DFT results

A full inhibitor layer of trichloro(propyl)silane (bound by Si(nPr)Cl3 → SiC3H7* + 3 Cl*) on bare Mo(110) (1.54 nm² cell, 2.0 molecules per nm²) was studied in rev-vdW-DF2//r2SCAN+rVV10 (remark: r2SCAN+rVV10 missed its lab check on layers' densities and losses; the first product reacted further), where its mean reaction energy per molecule equals -5.10 eV and its reaction energy of putting back the most weakly held molecule equals -4.54 eV.

the gas-phase dissociative ionization e⁻ + Se(iPr)Cl → Se(iPr)⁺ + Cl + 2 e⁻ was studied in PBE0-D3(BJ)//ωB97X-D3(BJ) (remark: not checked against measurements), where its thermochemical threshold energy at 0 K equals 11.21 eV.

BuPO3H2 adsorbed on dried amorphous SiO2, with strained, exposed Si and 1.4 free OH per nm² (coverage 0.69 per nm², reacted: split into C4H10PO3 (on Si) and H (on O), 1 O-H bond opened) was studied in ωB97M-V//r2SCAN+rVV10 (remark: the same calculation in r2SCAN+rVV10 missed its lab check; one small patch, and a learned potential made the glass; the surface is metastable, as it has a lower form; other products may be lower), where its reactive adsorption energy from the gas (negative if exothermic) equals -3.46 eV.

A Ga atom (bonded to 4 O; 2.95 Å from the defect) at interstitial H (charge -1; as a hydroxyl; nearest metals In at 2.7 Å, In at 2.8 Å, In at 2.9 Å, Ga at 2.9 Å and Ga at 2.9 Å) in amorphous phase of In-Ga-Zn-O with 2:1:1 cation stoichiometry was studied in HSE06 on r2SCAN geometries (remark: such values missed their lab check; a learned potential made the glass; metals trap two of the electrons, and in HSE06 such forms are almost never as stable as charge +1; includes a lasting rearrangement of the glass), where its quadrupole coupling C_Q of ⁷¹Ga equals 13.5 MHz.

Germanium on the silicon site in zirconium disilicide in Cmcm (Si 4c site with nearest-neighbor Si at 2.60 Å) was studied in DFT-PBEsol (remark: not checked against measurements), where its formation energy relative to that of Ge's most stable site (extreme Zr-rich limit, where a native defect costs no energy) equals 0.00 eV, its formation energy relative to that of Ge's most stable site (extreme Si-rich limit, where a native defect costs no energy) equals 0.07 eV and its formation energy relative to that of Ge's most stable site (chemical potentials midway between their two extremes) equals 0.00 eV.

Within PBE0-D3(BJ), gaseous NbF4(NHtBu) is found to have a dipole moment of 3.69 D, a HOMO energy of -8.18 eV, a computed HOMO-LUMO gap of 5.29 eV, a zero-point energy of 386.2 kJ/mol, a standard entropy at 298 K of 473 J/(mol K) and a harmonic wavenumber of the strongest infrared band of 674 cm-1.

Within r2SCAN+rVV10, Ta- and N-doped o-ZrO$_{2}$ (Pca2₁), Ta on 12.5% of cation sites and N on 6.25% of anion sites (zero stress, single Zr$_{28}$Ta$_{4}$O$_{60}$N$_{4}$ SQS, lowest-energy unconstrained switching path found, 32 f.u. reversed) is found to have a volume per cation site (at the transition state) of 33.75 Å³ and a computed band gap (at the transition state) of 3.82 eV.

the AbA–BcB stacking of bilayer WSSe with its Se-W-S sheets in Se-to-Se contact (atomic planes listed from the bottom, A/B/C for anions and a/b/c for cations) was studied in HSE06 on r2SCAN+rVV10 geometries (remark: not checked against measurements), where its computed band gap equals 2.03 eV.

Within DFT-r2SCAN, Bi at the coincidence interface of Cu(111) with Ru(0001) (substituting on the most open Cu site, one solute atom per 0.72 nm², matched at 13:12 surface cells, rotated by 16.1°, Ru strained by -2.7% and -2.7%) (remark: not checked against measurements; an idealized interface, with no sites tried inside the Ru) is found to have a segregation energy from a substitutional site in bulk Cu (negative if bound) of -0.39 eV.

An O atom (bonded to 1 In, 1 Ga and 1 Zn; 3.14 Å from the defect) at interstitial H (charge -1; as H on metal; nearest metals Zn at 1.7 Å, In at 2.2 Å, In at 2.2 Å, Ga at 2.9 Å and In at 3.3 Å) in amorphous InGaZnO4 of low density (4.75 g/cm³) was studied in DFT-r2SCAN (remark: not checked against measurements; a learned potential made the glass; usually not the lowest form at this charge; includes a lasting rearrangement of the glass; without the cell's charged background, about 0.2 eV higher per unit of positive charge; with the core hole its sign may differ), where its initial-state O 1s binding-energy shift (relative to its element's mean in the defect-free film) equals -0.04 eV and its initial-state O 1s binding-energy shift (relative to the same atom without the defect) equals -0.10 eV.

the homogeneous gas reaction NbF$_{5}$ + SiCl$_{2}$ → Nb(SiCl$_{2}$F)F$_{4}$ (bond insertion) was studied in ωB97X-D3(BJ), where its Nb-F distance (broken bond, in the product) equals 3.57 Å, its Nb-F Mayer bond order (broken bond, in the product) equals 0.00, its Nb-Si distance (new bond in the product) equals 2.60 Å, its Nb-Si Mayer bond order (new bond in the product) equals 0.93, its Si-F distance (new bond in the product) equals 1.59 Å and its Si-F Mayer bond order (new bond in the product) equals 1.19.

the decomposition of chemisorbed or physisorbed CH₂NCCH to surface-bound CH₂NCC and H on Ni/Si-terminated NiSi(111) was studied in harmonic transition-state theory on RPBE//rev-vdW-DF2 (remark: the surface itself rearranges; the barrier may be too low, as DFT didn't follow the whole path), where its log10 of the forward rate constant in s⁻¹ (200 °C) equals -3.8, its log10 of the forward rate constant in s⁻¹ (300 °C) equals -0.8, its log10 of the forward rate constant in s⁻¹ (400 °C) equals 1.3, its log10 of the backward rate constant in s⁻¹ (300 °C, per site at unit coverages) equals 3.9 and its log10 of the reaction probability per collision from the gas (300 °C) equals 0.0.

Within LAK on r2SCAN geometries, an In atom (neighbours O at 2.04, 2.09, 2.20, 2.21 and 2.27 Å; nearest metal Ga at 3.01 Å; 4.7 Å from the defect) at interstitial H (charge 0; as H on metal; nearest metals Zn at 1.7 Å, Ga at 2.5 Å, In at 2.8 Å, Ga at 2.9 Å and In at 2.9 Å) in amorphous phase of In-Ga-Zn-O with 3:2:1 cation stoichiometry (remark: a learned potential made the glass; the isotropic part lacks core polarization; this form is never the stable one in HSE06) is found to have an isotropic ¹¹⁵In hyperfine coupling of 36.3 MHz, a principal ¹¹⁵In hyperfine value (smallest in size) of 34.0 MHz, a principal ¹¹⁵In hyperfine value (middle in size) of 34.1 MHz and a principal ¹¹⁵In hyperfine value (largest in size) of 40.7 MHz.

Within ωB97M(2)//PBE0-D3(BJ), the gas-phase reaction ZnBr → Zn + Br is found to have a bond dissociation enthalpy at 298 K of 162.8 kJ/mol.

Within LAK on r2SCAN geometries, a Zn atom (bonded to 5 O; 2.65 Å from the defect) at an O vacancy holding one H (charge -1; as H on metal; the missing O was bonded to 1 Ga and 3 Zn; nearest metals Ga at 1.5 Å, Zn at 1.7 Å, Zn at 1.8 Å, Zn at 2.0 Å and Ga at 3.3 Å) in gallium zinc oxide (amorphous, 1 Ga per 1 Zn) (remark: such values missed their lab check; a learned potential made the glass; metals trap two of the electrons, and in HSE06 such forms are almost never as stable as charge +1) is found to have a quadrupole coupling C_Q of ⁶⁷Zn of 15.2 MHz.

Within LAK + Boltzmann transport with a constant mean free path, Ag4 Sb2 Sr1 in R$\bar{3}$m (r2SCAN-optimized geometry) (remark: not checked against measurements) is found to have a transverse orbital magnetoresistance Δρ/ρ (averaged over three axes, with field times mean free path at 100 T nm) of 1.8 %, a transverse orbital magnetoresistance Δρ/ρ (averaged over three axes, with field times mean free path at 1000 T nm) of 76 %, a longitudinal orbital magnetoresistance Δρ/ρ (averaged over three axes, with field times mean free path at 100 T nm) of 0.61 % and a longitudinal orbital magnetoresistance Δρ/ρ (averaged over three axes, with field times mean free path at 1000 T nm) of 18 %.

Within rev-vdW-DF2, H loss from SiH$_{3}$Cl* to give SiH$_{2}$Cl* and H* on the Si-terminated (210) facet of TiSi (axis convention b < c < a) (remark: this method missed its lab check) is found to have an activation barrier from the adsorbed reactant of 0.15 eV and an energy of the transition state relative to the gas-phase reactant of -1.30 eV.

Within HSE06 (partly with r2SCAN force constants) + T-matrix and Boltzmann transport, Hf on B's site in BN in F-43m (charge +1, no free-carrier scattering, 1e20 defects/cm³) (remark: the same calculation in r2SCAN missed its lab check on dopants that give free carriers; the defect's scattering is probably a little low; from a small supercell, whose images affect the defect strongly) is found to have a mean phonon-defect scattering rate (3 THz) of 110 ns⁻¹, a mean phonon-defect scattering rate (4 THz) of 470 ns⁻¹, a mean phonon-defect scattering rate (6 THz) of 54 ns⁻¹, a mean phonon-defect scattering rate (8 THz) of 58 ns⁻¹, a mean phonon-defect scattering rate (12 THz) of 110 ns⁻¹ and a mean phonon-defect scattering rate (16 THz) of 130 ns⁻¹.

Within DD-RSH-CAM, iridium on the aluminum site in Al7 In1 N8 in Cm (chemically ordered alloy, 4b site, 4 N neighbors, mean bond length 1.90 Å) is found to have an emission width at 300 K (electron capture at charge +1) of 0.61 eV.

a (001) superlattice of rutile TiO2 and ZrO2 (2 and 1 cation planes in turn, stress-free, space group C2/c, the ideal rutile cell's axes a ≤ b, single domain at 0 K and fixed strain) was studied in r2SCAN+rVV10 with PBEsol's Born charges and ε∞ (remark: this method missed its lab check; the rutile cell can't hold a distortion that may lower it; its symmetry isn't settled; undoped rutile TiO2 comes out much too soft), where its lowest principal static permittivity equals 105, its lower bound on the middle principal static permittivity equals 120 and its highest principal static permittivity equals 192.

Within RPBE//rev-vdW-DF2, the loss of one O atom from adsorbed CCHCHCHCO to the Ni(111) surface, leaving CCHCHCHC* and O* (remark: not checked against measurements) is found to have a reaction energy (each species adsorbed separately) of -0.84 eV.

Within DFT-HSE06, lithium on the molybdenum site in 2H-moly disulfide in P6$_{3}$/mmc is found to have a transition level above valence band (0/-1) of 0.13 eV and a transition level below conduction band (0/-1) of 1.32 eV.

the F⁻ + HfF(OH)$_{2}$⁺ ion-pair channel of gas-phase HfF$_{2}$(OH)$_{2}$ under electron impact was studied in ωB97M-V//ωB97X-D3(BJ) (remark: not checked against measurements), where its thermochemical threshold energy at 0 K equals 10.48 eV.

ruthenium thermal ALD on Ru(0001), metal precursor [RuCl₂(CO)₃]2, co-reactant Si₂H₆ (doses: 10 Pa for 2 s then 100 Pa for 10 s, with 5 s purges) was studied in a mean-field microkinetic model on rev-vdW-DF2 (worse than guessing on published processes) (remark: this model missed its lab check; the model has no sink for the precursor's carbon, so any that stays limits growth; some by-products' volatility is assumed; by-products leave only because the model's crowding weakens their binding; unlimited, CVD-like growth from an endless supply of gas), where its net Ru growth per cycle (400 °C) equals 40 atoms/nm².